First-principles data

Compound & Case & Theory & Remark & O–Zr bond length [Å] & O(surface)-Zr(adsorbate) bond distance [Å] & Hydrogen-bond distance to the H of the donor O–H group [Å] \\
\hline
OH-terminated m-ZrO$_{2}$($\bar{1}$11) (4.5 bridging OH nm⁻²) & surface O atom (bonded to Zr, and to Zr of the adsorbate; accepting an H bond from O; 0.3 Å above the adsorbate-free surface's top heavy atom) beside the adsorbed product of the step O-Zr(C5H5)(NMe2)2* + H2O → O-Zr(C5H5)(NMe2)(OH)* + HNMe2 (earlier: ZrCp(NMe2)3 binds at O-H and loses NMe2 as HNMe2), θ = 0.75 nm⁻² & r²SCAN+rVV10 & the product may have lower forms & 2.05 & 1.93 & 2.00 \\